| compound | symmetry | case | method | result | expt. |
|---|---|---|---|---|---|
| O6PtSrTe | P312 | - | r2SCANh | heat of formation -1.56 eV per atom | - |
| behierite (BO4Ta) | - | (101) face | DFT (r2SCAN) | H adsorption energy at an anion site 0.89 eV | - |
| Sr4CaCl10 | Immm | - | hybrid DFT (HSE06) | magnetic moment per atom 0.00 μ_B/atom | - |
| C4K2N4Pt | Pccn | - | r2SCAN+rVV10 | magnetic moment per atom 0.00 μ_B/atom | - |
| α-GaLiO2 | - | - | DFT (r2SCAN) | mass density 5.13 g/cc; E_compound − E_competing phases 38 meV atom⁻¹; cohesive energy per atom 4.70 eV per atom | GaLiO2 (orthorhombic, class 2mm, Pna21): density 4.19 g/cm³ |
| Lu7Bi8AlO32 | C2 | (10-1) surface | DFT (r2SCAN) | surface energy γ 1.15 J/m2 | - |
| VFe3Si2 (vanadium iron silicide) | P-3m1 | (10-13) face | DFT (r2SCAN) | surface energy γ 2.34 J/m2 | - |
| W2AlB2 (tungsten aluminum boride) | Cmmm | - | DFT (r2SCAN) | average volume per atom 11.1 A^3/atom | - |
| Co2BeSi (cobalt beryllium silicide) | Fm-3m | - | DFT (r2SCAN) | average volume per atom 9.4 A^3/atom | - |
| Bi4O18Si5Zr | Pm | - | DFT (r2SCAN) | magnetic moment per atom 0.00 μ_B/atom | - |
| Ag2CdGeSe2Te2 | C2 | - | HSE06 with spin-orbit coupling where it matters, at 300 K | valence-band DOS effective mass md* from HSE06 0.50 m₀ | - |
| intermetallic LaZn11 | I41/amd | - | DFT (r2SCAN) | modulus of rigidity 57 GPa; elastic modulus (E) 142 GPa | - |